* amorphous In-Ga-Zn oxide (In:Ga:Zn = 3:1:2), O atom (bonded to 2 In and 1 Ga; to 3 In and 1 Ga without the defect; 2.90 Å from the defect) at an O vacancy holding one H (charge +1; as H on metal; the missing O was bonded to 2 In, 1 Ga and 1 Zn; nearest metals Zn at 1.8 Å, In at 2.0 Å, In at 2.1 Å, Ga at 2.8 Å and Ga at 3.5 Å): HSE06 on r2SCAN geometries (remark: such values missed their lab check; a learned potential made the glass) quadrupole coupling C_Q of ¹⁷O 4.18 MHz
* α-quartz silica (space group #154), ($\mathrm{As_{Si}}$–$\mathrm{F_{O}}$) defect complex, charge +1, spin 1/2, about C1 symmetry, nucleus: Si with 4 O at 1.59 to 1.67 Å, 3.02 Å from the atom with the most spin: HSE06 (remark: this charge is never the stable one; the isotropic part lacks core polarization) isotropic ²⁹Si hyperfine coupling a 5.32 MHz, axial ²⁹Si hyperfine coupling b (A∥ = a + 2b) 0.31 MHz
* polar orthorhombic HfO$_2$ with Ce substituting for 6.25% of the cations, (001)-oriented film at 0% biaxial strain, single Hf$_{30}$Ce$_2$O$_{64}$ special quasirandom structure, lowest unconstrained polarization-switching path found for 32 formula units: HSE06 on r2SCAN+rVV10 geometries (remark: not checked against measurements) switching barrier 41.7 meV per formula unit
* polar Pca2₁ phase of Hf$_{0.5}$Zr$_{0.5}$O$_2$ with 6.25 cat.% Al and compensating vacancies on 1.56% of O sites, (001)-oriented film at -3% biaxial strain, single Hf$_{15}$Zr$_{15}$Al$_2$O$_{63}$ special quasirandom structure, lowest unconstrained polarization-switching path found for 32 formula units: r2SCAN+rVV10 (remark: not checked against measurements) switching barrier 30.8 meV per formula unit
* unsupported 8-cation-layer slab model of the (0001) surface of α-Al$_2$O$_3$ (corundum, R$\bar{3}$c), planes indexed in a 4.8 Å × 4.8 Å × 13.0 Å cell, no surface passivation, after in-plane cell relaxation, using pre-relaxation areas: LDA on r2SCAN+rVV10 geometries (remark: not checked against measurements) surface energy (mean of both faces) 2.01 J/m², energy relative to the bulk α (corundum, R-3c) phase 306.3 meV per cation, magnitude of the difference between its faces' vacuum levels 0.00 eV
* O-site N dopant in amorphous InGaZnO (In/Ga/Zn = 5/1/6), site bonds in the undoped host: Ga–O 1.83 Å, Zn–O 1.90 Å, In–O 2.20 Å, E$_F$ = E$_{VBM}$ + E$_g$, atomic references ½N$_2$ and ½O$_2$: r²SCAN (remark: a learned potential made the glass; not checked against measurements, and a related check on crystals missed; one site in one model) formation energy (charge +1) 4.44 eV, formation energy (charge -1) 4.61 eV
* Mo(110) with 21.5 F atoms per nm² coadsorbed with a pre-existing (2×1) half monolayer of O in three-fold hollow sites, removal of one surface atom as MoF(g), cell area 1.12 nm²: rev-vdW-DF2//r2SCAN+rVV10 (remark: not checked against measurements; a rebuilt layer, which a real surface needn't reach; an upper bound) removal energy (at the easiest site found, with any ligands taken from the surface) 5.83 eV
* the gas-phase dissociative electron attachment e⁻ + AsOF3 → AsF3 + O⁻: B2GP-PLYP-D3(BJ)//ωB97X-D3(BJ) (remark: not checked against measurements) thermochemical threshold energy at 0 K 1.36 eV
* amorphous 3:1:1 indium-gallium-zinc oxide, In atom (bonded to 5 O; 3.67 Å from the defect) at an O vacancy (charge 0; the missing O was bonded to 2 In and 1 Zn; nearest metals In at 1.3 Å, In at 2.2 Å, Zn at 2.8 Å, Ga at 3.2 Å and In at 3.5 Å): r²SCAN (remark: such values missed their lab check, which had only other elements; a learned potential made the glass; includes a lasting rearrangement of the glass) quadrupole coupling C_Q of ¹¹⁵In -272 MHz, field-gradient asymmetry η 0.32
* thermally activated (plasma-free) ALD of Mo$_3$Si on Mo$_3$Si(110) with Si termination, half-cycles in the order Mo(C$_6$H$_6$)$_2$, SiH$_3$N(CH$_3$)$_2$, doses: 10 Pa for 2 s then 100 Pa for 10 s, with 5 s purges: a mean-field microkinetic model on r2SCAN+rVV10//rev-vdW-DF2 (worse than guessing on published processes) (remark: this model missed its lab check; the model has no sink for the precursor's carbon, so any that stays limits growth; no growth of Mo3Si, with solid SiC favoured; that may be false, as this functional puts deposition too far uphill) net Mo growth per cycle (100 °C) 0.00 atoms/nm², net Si growth per cycle (100 °C) 0.00 atoms/nm², net Mo growth per cycle (300 °C) 0.00 atoms/nm², net Si growth per cycle (300 °C) 0.00 atoms/nm²
* polar Pca2₁ phase of ZrO$_2$ with 6.25 cat.% Mg and compensating vacancies on 3.12% of O sites, (001) film, ε$_{xx}$ = ε$_{yy}$ = 0%, single SQS cell (Zr$_{30}$Mg$_2$O$_{62}$): GGA-PBEsol (remark: not checked against measurements; linear only in small fields) mean static permittivity (at fixed strain) 31.2, static permittivity normal to the film (at fixed strain) 42.7, static permittivity along the long axis a (at fixed strain) 22.1, static permittivity along b (at fixed strain) 28.7, static permittivity along the polar axis c (at fixed strain) 42.7
* amorphous InGaZnO$_4$ (a-InGaZnO$_4$), O atom (bonded to 2 In and 1 Ga; 2.78 Å from the defect) at interstitial H (charge -1; as H on metal; nearest metals Ga at 1.6 Å, In at 2.1 Å, In at 2.7 Å, Zn at 3.3 Å and In at 3.4 Å): r²SCAN (remark: such values missed their lab check; a learned potential made the glass; usually not the lowest form at this charge) quadrupole coupling C_Q of ¹⁷O 4.34 MHz, field-gradient asymmetry η 0.45
* V_O defect in amorphous In-Zn oxide, In/Zn = 1/1, independent structural model 1 with 162 atoms: r2SCAN + transition-state theory (remark: a learned potential made the glass; not checked against measurements; corrected for the glass's own relaxation) log10 of the defect's diffusivity in cm²/s (charge +2, at 100 °C) -15.4, log10 of the defect's diffusivity in cm²/s (charge +2, at 200 °C) -12.6, log10 of the defect's diffusivity in cm²/s (charge +2, at 300 °C) -10.8, log10 of the defect's diffusivity in cm²/s (charge +2, at 400 °C) -9.5
* wurtzite gallium nitride, $\mathrm{Pt_{Ga}}$ center, total magnetic moment 3 μB for q = 0 and 2 μB for q = -1: DD-r2SCAN + one-dimensional multiphonon theory with HSE06 coupling (remark: the carrier changes its orbital on the way; from an extrapolated curve; such values missed their lab check badly, and real capture can be far faster) direct multiphonon capture cross-section at 300 K (electron capture at charge 0) 7.7e-16 cm²
* Ca-alloyed SrTiO$_3$ perovskite with 3 Ca on the Sr sublattice per 8 formula units, one quasi-random cell, stress-free, space group Pm, pseudocubic axes a ≤ b ≤ c, single domain at 0 K and fixed strain: LDA (remark: the same calculation in r2SCAN+rVV10 missed its lab check; the perovskite cell's tilts and polarity may come from its cation order; the cell is polar, so this may be a frozen ferroelectric's response; omits the quantum motion that keeps real SrTiO3 non-polar) mean static permittivity 194, static permittivity along a 273, static permittivity along b 131, static permittivity along c 179
* CH3NC(CH3)NCH2 adsorbed on Al-terminated θ-CuAl2(001): rev-vdW-DF2 (remark: this method missed its lab check on binding energies) harmonic free energy of adsorption at 10 Pa (200 °C) -1.97 eV, harmonic free energy of adsorption at 10 Pa (300 °C) -1.67 eV, harmonic free energy of adsorption at 10 Pa (400 °C) -1.37 eV